Calculated properties

Within DFT (PBEsol), ordered Mg$_{0.5}$Zn$_{0.5}$O (space group Pmc2$_1$) (applied [001]–[100] shear of +4.5%) is found to have a strain-induced change in total energy of 3.190 meV atom⁻¹ and a shear stress τ of 1.911 GPa.
Within PW91, Cs2CdSe2O6 (space group R-3m) is found to have a calculated smallest valence-to-conduction band gap at the same k-point of 3.803 eV.
ordered Si$_{0.5}$Ge$_{0.5}$ (space group Ama2) ([010] axis strained uniaxially by +1%) was studied in DFT (PBEsol), where its longest Si bond length in the first coordination shell equals 2.430 Å and its ⟨ε$_⊥$⟩ equals -0.277 %.
GeSi$_5$ (space group Imm2) was studied in DFT (PBE), where its formation energy from the elements equals 0.01 eV/atom.
LiNbO2 (space group P63/mmc) (+1% biaxial strain in the (0001) plane, other dimensions held) was studied in DFT (PBE), where its strain-induced change in total energy equals 2.804 meV atom⁻¹ and its mean biaxial stress (tension positive) equals 5.062 GPa.
Sr$_2$NbTiO$_6$ (strontium niobium titanium oxide) (space group P4/mmm) was studied in BLYP, where its near-Fermi-level density of states (DOS, window half-width ≈ 0.2 eV) equals 0.210 states/eV per atom.
RhCuAl2 (space group P4/mmm) was studied in DFT (PBE), where its Debye temperature derived from elastic moduli equals 433.8 K.
Within DFT (PBE), wurtzite GaP (space group P6$_3$mc) is found to have a speed of sound (shear waves, polycrystal) of 3.553 km s⁻¹ and a Debye temperature derived from elastic moduli of 425.5 K. Measurements on GaP (F-43m) find a transverse speed of sound of 3.75 km/s. Measurements on GaP (zincblende, F-43m) find a Debye temperature of 468 K.